Relaxed structures from a DFT study of MoF6 adsorbed on Mo(110) precovered with 5.3 CO per nm²

They can include metastable forms and reference structures, such as a clean host or a free molecule. Learned potentials proposed many of the starting structures, and made any amorphous part.

A slab (C6F6Mo65O6), relaxed in rev-vdW-DF2 with the first 32 atoms held:
83
Lattice="10.9074 0 0 -3.6358 10.2836 0 0 0 27.5" pbc="T T F"
Mo 0 0 6
Mo 2.727 0 6
Mo 5.454 0 6
Mo 8.181 0 6
Mo -0.909 2.571 6
Mo 1.818 2.571 6
Mo 4.545 2.571 6
Mo 7.272 2.571 6
Mo -1.818 5.142 6
Mo 0.909 5.142 6
Mo 3.636 5.142 6
Mo 6.363 5.142 6
Mo -2.727 7.713 6
Mo 0 7.713 6
Mo 2.727 7.713 6
Mo 5.454 7.713 6
Mo 0.909 1.285 8.226
Mo 3.636 1.285 8.226
Mo 6.363 1.285 8.226
Mo 9.089 1.285 8.226
Mo 0 3.856 8.226
Mo 2.727 3.856 8.226
Mo 5.454 3.856 8.226
Mo 8.181 3.856 8.226
Mo -0.909 6.427 8.226
Mo 1.818 6.427 8.226
Mo 4.545 6.427 8.226
Mo 7.272 6.427 8.226
Mo -1.818 8.998 8.226
Mo 0.909 8.998 8.226
Mo 3.636 8.998 8.226
Mo 6.363 8.998 8.226
Mo 7.273 2.554 10.446
Mo 6.36 5.107 10.447
Mo 3.611 5.16 10.41
Mo -0.019 7.672 10.417
Mo 8.18 7.708 10.444
Mo 0.001 0.004 10.478
Mo 8.156 0 10.471
Mo 1.834 2.534 10.486
Mo -0.904 2.595 10.456
Mo 4.552 2.574 10.497
Mo 0.94 5.131 10.463
Mo 9.083 5.139 10.456
Mo 2.73 7.724 10.479
Mo 5.479 7.733 10.463
Mo -0.892 10.276 10.472
Mo 1.811 10.282 10.458
Mo 0.005 3.833 12.567
Mo 5.425 3.909 12.616
Mo -0.9 6.412 12.601
Mo 4.604 6.496 12.608
Mo -1.797 8.97 12.605
Mo 0.946 8.97 12.637
Mo 6.403 9.014 12.611
Mo 0.928 1.348 12.681
Mo 6.369 1.319 12.678
Mo 9.186 1.263 12.65
Mo 2.818 3.871 12.694
Mo 8.22 3.908 12.743
Mo 1.747 6.383 12.734
Mo 7.326 6.496 12.706
Mo 3.724 9.049 12.672
Mo 3.647 1.272 12.754
C 2.012 9.932 13.991
F 6.624 3.068 14.124
C 8.022 7.721 14.136
C 0.644 7.235 14.284
F 2.18 1.049 14.407
C 9.335 4.37 14.378
F 2.205 4.987 14.427
C 9.888 0.706 14.472
C 4.313 7.171 14.512
O 6.726 0.008 14.553
O -2.373 8.51 14.915
Mo 3.161 2.975 15.011
O -1.112 4.53 15.445
O 0.327 7.355 15.411
F 4.357 1.599 15.506
O 10.167 0.442 15.572
O 4.181 7.469 15.626
F 4.339 4.181 15.789
F 1.498 2.991 15.854

A slab (C6F6Mo65O6, net moment 1.4 μB), relaxed in rev-vdW-DF2 with the first 32 atoms held:
83
Lattice="10.9074 0 0 -3.6358 10.2836 0 0 0 27.5" pbc="T T F"
Mo 0 0 6
Mo 2.727 0 6
Mo 5.454 0 6
Mo 8.181 0 6
Mo -0.909 2.571 6
Mo 1.818 2.571 6
Mo 4.545 2.571 6
Mo 7.272 2.571 6
Mo -1.818 5.142 6
Mo 0.909 5.142 6
Mo 3.636 5.142 6
Mo 6.363 5.142 6
Mo -2.727 7.713 6
Mo 0 7.713 6
Mo 2.727 7.713 6
Mo 5.454 7.713 6
Mo 0.909 1.285 8.226
Mo 3.636 1.285 8.226
Mo 6.363 1.285 8.226
Mo 9.089 1.285 8.226
Mo 0 3.856 8.226
Mo 2.727 3.856 8.226
Mo 5.454 3.856 8.226
Mo 8.181 3.856 8.226
Mo -0.909 6.427 8.226
Mo 1.818 6.427 8.226
Mo 4.545 6.427 8.226
Mo 7.272 6.427 8.226
Mo -1.818 8.998 8.226
Mo 0.909 8.998 8.226
Mo 3.636 8.998 8.226
Mo 6.363 8.998 8.226
Mo 5.431 0.016 10.447
Mo -0.889 2.586 10.413
Mo 9.051 5.113 10.432
Mo 8.175 7.71 10.435
Mo -0.892 10.282 10.441
Mo 4.539 10.25 10.443
Mo 0.021 0.035 10.479
Mo 1.836 2.577 10.491
Mo 4.524 2.581 10.481
Mo 7.266 2.559 10.494
Mo 3.643 5.134 10.452
Mo 6.335 5.143 10.453
Mo 0.92 5.15 10.462
Mo -0.007 7.717 10.461
Mo 2.736 7.699 10.488
Mo 5.478 7.711 10.47
Mo 0.942 1.23 12.592
Mo 6.325 1.308 12.574
Mo -0.01 3.851 12.612
Mo 8.165 3.86 12.581
Mo 1.915 6.43 12.63
Mo 0.887 9.032 12.629
Mo 3.633 9.039 12.576
Mo 3.674 1.236 12.701
Mo 2.693 3.897 12.681
Mo 5.431 3.888 12.687
Mo -0.903 6.424 12.652
Mo 4.579 6.405 12.679
Mo 7.318 6.397 12.697
Mo 6.362 8.91 12.736
Mo -1.83 9.014 12.726
Mo 9.1 1.303 12.79
C 0.25 7.306 13.984
C -0.769 2.365 14.118
C 5.532 7.771 14.148
C 7.908 0.45 14.203
C 8.066 5.6 14.408
O 1.288 7.776 14.537
C -2.448 9.769 14.501
F 3.764 1.435 14.803
F 5.389 3.674 14.788
F 2.775 3.787 14.791
O -0.153 3.055 14.913
O 4.884 7.024 14.882
O 7.387 0.107 15.218
O 8.336 5.195 15.473
O -2.683 10.146 15.58
Mo 4.013 2.965 16.151
F 5.371 1.976 16.895
F 4.086 4.561 17.079
F 2.613 2.339 17.196

A slab (C6F6Mo65O6, net moment 1.4 μB), relaxed in rev-vdW-DF2 with the first 32 atoms held:
83
Lattice="10.9074 0 0 -3.6358 10.2836 0 0 0 27.5" pbc="T T F"
Mo 0 0 6
Mo 2.727 0 6
Mo 5.454 0 6
Mo 8.181 0 6
Mo -0.909 2.571 6
Mo 1.818 2.571 6
Mo 4.545 2.571 6
Mo 7.272 2.571 6
Mo -1.818 5.142 6
Mo 0.909 5.142 6
Mo 3.636 5.142 6
Mo 6.363 5.142 6
Mo -2.727 7.713 6
Mo 0 7.713 6
Mo 2.727 7.713 6
Mo 5.454 7.713 6
Mo 0.909 1.285 8.226
Mo 3.636 1.285 8.226
Mo 6.363 1.285 8.226
Mo 9.089 1.285 8.226
Mo 0 3.856 8.226
Mo 2.727 3.856 8.226
Mo 5.454 3.856 8.226
Mo 8.181 3.856 8.226
Mo -0.909 6.427 8.226
Mo 1.818 6.427 8.226
Mo 4.545 6.427 8.226
Mo 7.272 6.427 8.226
Mo -1.818 8.998 8.226
Mo 0.909 8.998 8.226
Mo 3.636 8.998 8.226
Mo 6.363 8.998 8.226
Mo 5.431 0.015 10.448
Mo -0.889 2.586 10.413
Mo 9.051 5.113 10.432
Mo 8.175 7.71 10.435
Mo 4.539 10.25 10.443
Mo -0.891 10.281 10.441
Mo 0.021 0.035 10.479
Mo 1.836 2.577 10.491
Mo 4.524 2.581 10.481
Mo 7.266 2.559 10.493
Mo 0.92 5.149 10.463
Mo 3.643 5.134 10.451
Mo 6.335 5.142 10.453
Mo -0.007 7.717 10.461
Mo 2.736 7.698 10.488
Mo 5.478 7.71 10.47
Mo 0.943 1.23 12.592
Mo 6.327 1.306 12.573
Mo -0.01 3.85 12.61
Mo 8.166 3.859 12.58
Mo 1.915 6.429 12.63
Mo 0.887 9.03 12.629
Mo 3.633 9.037 12.576
Mo 3.674 1.236 12.698
Mo 2.692 3.896 12.684
Mo 5.429 3.887 12.685
Mo -0.904 6.423 12.652
Mo 4.579 6.403 12.68
Mo 7.317 6.395 12.697
Mo 6.363 8.909 12.735
Mo -1.83 9.013 12.727
Mo 9.102 1.301 12.789
C 0.249 7.303 13.985
C -0.764 2.359 14.12
C 5.532 7.772 14.147
C 7.91 0.447 14.202
C 8.057 5.592 14.408
O 1.286 7.775 14.538
C -2.45 9.759 14.504
F 3.781 1.444 14.803
F 5.402 3.648 14.786
F 2.767 3.775 14.789
O -0.152 3.042 14.922
O 4.883 7.025 14.882
O 7.389 0.102 15.216
O 8.321 5.182 15.472
O -2.685 10.13 15.585
Mo 4.021 2.963 16.151
F 5.347 1.961 16.939
F 4.092 4.584 17.026
F 2.637 2.321 17.213

A slab (C6F6Mo65O6, net moment 1.4 μB), relaxed in rev-vdW-DF2 with the first 32 atoms held:
83
Lattice="10.9074 0 0 -3.6358 10.2836 0 0 0 27.5" pbc="T T F"
Mo 0 0 6
Mo 2.727 0 6
Mo 5.454 0 6
Mo 8.181 0 6
Mo -0.909 2.571 6
Mo 1.818 2.571 6
Mo 4.545 2.571 6
Mo 7.272 2.571 6
Mo -1.818 5.142 6
Mo 0.909 5.142 6
Mo 3.636 5.142 6
Mo 6.363 5.142 6
Mo -2.727 7.713 6
Mo 0 7.713 6
Mo 2.727 7.713 6
Mo 5.454 7.713 6
Mo 0.909 1.285 8.226
Mo 3.636 1.285 8.226
Mo 6.363 1.285 8.226
Mo 9.089 1.285 8.226
Mo 0 3.856 8.226
Mo 2.727 3.856 8.226
Mo 5.454 3.856 8.226
Mo 8.181 3.856 8.226
Mo -0.909 6.427 8.226
Mo 1.818 6.427 8.226
Mo 4.545 6.427 8.226
Mo 7.272 6.427 8.226
Mo -1.818 8.998 8.226
Mo 0.909 8.998 8.226
Mo 3.636 8.998 8.226
Mo 6.363 8.998 8.226
Mo 2.74 0.001 10.445
Mo 8.196 0.026 10.414
Mo 6.364 5.126 10.441
Mo 9.061 5.136 10.426
Mo 0.008 7.745 10.443
Mo 2.711 7.684 10.423
Mo 5.464 0.005 10.5
Mo -0.905 2.591 10.454
Mo 1.825 2.559 10.473
Mo 4.531 2.577 10.479
Mo 7.246 2.57 10.466
Mo 0.896 5.132 10.5
Mo 3.647 5.129 10.479
Mo -2.697 7.697 10.451
Mo 5.45 7.717 10.508
Mo -3.626 10.279 10.48
Mo 0.887 1.292 12.589
Mo 6.329 1.299 12.574
Mo 9.089 1.275 12.602
Mo 0.03 3.842 12.593
Mo 8.165 3.873 12.601
Mo 1.855 6.427 12.624
Mo 4.584 6.403 12.586
Mo 0.869 9.015 12.614
Mo 6.368 8.99 12.618
Mo 3.629 1.269 12.688
Mo 5.469 3.849 12.69
Mo 2.716 3.862 12.678
Mo 7.277 6.437 12.704
Mo -1.839 9.02 12.704
Mo -0.897 6.427 12.8
Mo 3.636 9.002 12.801
C 7.921 0.084 14.125
C -1.585 5.078 14.127
C 3.069 7.627 14.157
C -0.259 7.728 14.242
C -2.702 9.823 14.357
C 6.432 6.972 14.464
F 3.725 1.403 14.788
F 5.396 3.687 14.788
F 2.813 3.818 14.799
O 8.349 0.85 14.966
O 8.914 4.293 14.961
O 2.753 6.906 15.068
O 0.084 8.217 15.273
O -3.047 10.212 15.411
O 6.068 7.199 15.549
Mo 4.028 2.933 16.138
F 5.404 1.918 16.804
F 2.58 2.348 17.137
F 4.168 4.479 17.149

A slab (C6F6Mo65O6), relaxed in rev-vdW-DF2 with the first 32 atoms held:
83
Lattice="10.9074 0 0 -3.6358 10.2836 0 0 0 27.5" pbc="T T F"
Mo 0 0 6
Mo 2.727 0 6
Mo 5.454 0 6
Mo 8.181 0 6
Mo -0.909 2.571 6
Mo 1.818 2.571 6
Mo 4.545 2.571 6
Mo 7.272 2.571 6
Mo -1.818 5.142 6
Mo 0.909 5.142 6
Mo 3.636 5.142 6
Mo 6.363 5.142 6
Mo -2.727 7.713 6
Mo 0 7.713 6
Mo 2.727 7.713 6
Mo 5.454 7.713 6
Mo 0.909 1.285 8.226
Mo 3.636 1.285 8.226
Mo 6.363 1.285 8.226
Mo 9.089 1.285 8.226
Mo 0 3.856 8.226
Mo 2.727 3.856 8.226
Mo 5.454 3.856 8.226
Mo 8.181 3.856 8.226
Mo -0.909 6.427 8.226
Mo 1.818 6.427 8.226
Mo 4.545 6.427 8.226
Mo 7.272 6.427 8.226
Mo -1.818 8.998 8.226
Mo 0.909 8.998 8.226
Mo 3.636 8.998 8.226
Mo 6.363 8.998 8.226
Mo 0.022 0.025 10.428
Mo 7.296 2.577 10.409
Mo 6.356 5.116 10.435
Mo 3.63 5.168 10.417
Mo -0.031 7.663 10.397
Mo 1.844 2.536 10.477
Mo -0.884 2.589 10.453
Mo 4.563 2.572 10.516
Mo -1.819 5.146 10.462
Mo 0.931 5.12 10.472
Mo 2.696 7.724 10.492
Mo 5.434 7.736 10.479
Mo 8.156 7.729 10.468
Mo -0.887 10.261 10.495
Mo 1.826 10.279 10.46
Mo 4.534 10.275 10.492
Mo 9.251 1.267 12.624
Mo 0.046 3.796 12.58
Mo 5.42 3.995 12.635
Mo -0.937 6.334 12.618
Mo 1.78 6.308 12.628
Mo 4.585 6.435 12.599
Mo -1.898 8.962 12.597
Mo 3.721 1.187 12.704
Mo 0.93 1.289 12.691
Mo 6.495 1.488 12.676
Mo 2.828 3.841 12.719
Mo 8.213 3.881 12.724
Mo 7.306 6.474 12.685
Mo 0.727 8.694 12.683
Mo 6.313 8.976 12.707
Mo 3.486 9.197 12.746
C 1.67 10.251 13.65
C 5.082 8.183 14.019
F 6.629 3.129 14.156
C 8.145 7.503 14.222
C -1.528 4.559 14.255
O 6.382 0.115 14.4
F 2.206 1.002 14.402
F 2.142 5.077 14.376
O 4.099 7.561 14.507
C 0.64 7.784 14.49
C 9.222 1.413 14.668
Mo 3.095 2.965 15.04
O -2.369 8.032 15.217
O -1.118 4.787 15.341
F 4.296 1.665 15.647
O 0.618 7.421 15.595
O 9.195 1.474 15.819
F 1.384 2.996 15.781
F 4.149 4.253 15.862

A slab (C6F6Mo65O6), relaxed in rev-vdW-DF2 with the first 32 atoms held:
83
Lattice="10.9074 0 0 -3.6358 10.2836 0 0 0 27.5" pbc="T T F"
Mo 0 0 6
Mo 2.727 0 6
Mo 5.454 0 6
Mo 8.181 0 6
Mo -0.909 2.571 6
Mo 1.818 2.571 6
Mo 4.545 2.571 6
Mo 7.272 2.571 6
Mo -1.818 5.142 6
Mo 0.909 5.142 6
Mo 3.636 5.142 6
Mo 6.363 5.142 6
Mo -2.727 7.713 6
Mo 0 7.713 6
Mo 2.727 7.713 6
Mo 5.454 7.713 6
Mo 0.909 1.285 8.226
Mo 3.636 1.285 8.226
Mo 6.363 1.285 8.226
Mo 9.089 1.285 8.226
Mo 0 3.856 8.226
Mo 2.727 3.856 8.226
Mo 5.454 3.856 8.226
Mo 8.181 3.856 8.226
Mo -0.909 6.427 8.226
Mo 1.818 6.427 8.226
Mo 4.545 6.427 8.226
Mo 7.272 6.427 8.226
Mo -1.818 8.998 8.226
Mo 0.909 8.998 8.226
Mo 3.636 8.998 8.226
Mo 6.363 8.998 8.226
Mo 1.813 2.539 10.428
Mo 4.59 2.581 10.445
Mo 7.284 2.557 10.432
Mo 0.005 7.737 10.432
Mo 2.692 7.671 10.435
Mo 1.815 10.27 10.443
Mo 2.724 0.007 10.461
Mo 8.173 0.012 10.451
Mo 10.895 0 10.503
Mo -0.917 2.598 10.461
Mo -1.811 5.149 10.474
Mo 0.905 5.139 10.496
Mo 3.639 5.146 10.454
Mo 6.376 5.136 10.474
Mo -2.707 7.727 10.454
Mo 5.45 7.715 10.464
Mo 0.85 1.311 12.609
Mo 9.026 1.339 12.643
Mo 5.512 3.838 12.597
Mo 2.752 3.882 12.604
Mo -1.752 9.004 12.648
Mo 0.917 8.992 12.614
Mo 3.583 8.987 12.576
Mo 3.667 1.261 12.666
Mo 0.06 3.779 12.727
Mo 8.183 3.842 12.695
Mo -0.925 6.405 12.692
Mo 4.542 6.389 12.653
Mo 1.742 6.527 12.681
Mo 7.205 6.525 12.705
Mo 6.38 9.052 12.685
Mo 6.377 1.301 12.766
C 2.464 0.473 14.011
C 3.134 5.215 13.997
C 4.601 9.99 13.952
C 8.932 5.418 14.086
O 9.338 0.077 14.497
C 5.7 2.156 14.472
C 6.402 7.048 14.488
O 1.428 0.011 14.56
O 3.23 6.347 14.551
F 0.131 3.582 14.829
O 8.408 4.528 14.789
O 5.444 2.619 15.513
O 6.061 7.275 15.58
F 2.333 2.848 16.062
F 1.298 5.221 16.5
F 0.049 1.744 16.706
Mo 0.713 3.474 16.752
F -0.951 4.102 17.267
F 1.315 3.375 18.485

A slab (C6Mo64O6), relaxed in rev-vdW-DF2 with the first 32 atoms held:
76
Lattice="10.9074 0 0 -3.6358 10.2836 0 0 0 27.5" pbc="T T F"
Mo 0 0 6
Mo 2.727 0 6
Mo 5.454 0 6
Mo 8.181 0 6
Mo -0.909 2.571 6
Mo 1.818 2.571 6
Mo 4.545 2.571 6
Mo 7.272 2.571 6
Mo -1.818 5.142 6
Mo 0.909 5.142 6
Mo 3.636 5.142 6
Mo 6.363 5.142 6
Mo -2.727 7.713 6
Mo 0 7.713 6
Mo 2.727 7.713 6
Mo 5.454 7.713 6
Mo 0.909 1.285 8.226
Mo 3.636 1.285 8.226
Mo 6.363 1.285 8.226
Mo 9.089 1.285 8.226
Mo 0 3.856 8.226
Mo 2.727 3.856 8.226
Mo 5.454 3.856 8.226
Mo 8.181 3.856 8.226
Mo -0.909 6.427 8.226
Mo 1.818 6.427 8.226
Mo 4.545 6.427 8.226
Mo 7.272 6.427 8.226
Mo -1.818 8.998 8.226
Mo 0.909 8.998 8.226
Mo 3.636 8.998 8.226
Mo 6.363 8.998 8.226
Mo -0.89 2.59 10.421
Mo 9.048 5.112 10.433
Mo 8.177 7.713 10.439
Mo 4.55 10.248 10.447
Mo 0.023 0.036 10.475
Mo 2.752 0.008 10.452
Mo 5.454 0.006 10.452
Mo 7.288 2.541 10.493
Mo 1.818 2.593 10.475
Mo 4.544 2.569 10.46
Mo 3.618 5.133 10.452
Mo 6.329 5.135 10.463
Mo 0.898 5.164 10.462
Mo -0.004 7.717 10.464
Mo 2.735 7.696 10.504
Mo 5.473 7.705 10.474
Mo 0.97 1.247 12.616
Mo 3.665 1.26 12.61
Mo 6.305 1.326 12.612
Mo -0.001 3.86 12.618
Mo 2.726 3.856 12.596
Mo 5.415 3.882 12.598
Mo 8.146 3.855 12.604
Mo 1.911 6.42 12.649
Mo 3.642 9.036 12.585
Mo 0.898 9.051 12.65
Mo -0.911 6.42 12.654
Mo 4.571 6.382 12.724
Mo 7.308 6.385 12.702
Mo 6.372 8.91 12.73
Mo -1.819 9.025 12.736
Mo 9.105 1.301 12.787
C 0.238 7.312 13.981
C -0.73 2.339 14.11
C 5.52 7.8 14.143
C 7.917 0.455 14.202
C 8.09 5.606 14.404
O 1.282 7.767 14.54
C -2.493 9.75 14.499
O -0.098 2.995 14.922
O 4.861 7.061 14.885
O 7.405 0.12 15.226
O 8.381 5.224 15.475
O -2.754 10.087 15.587
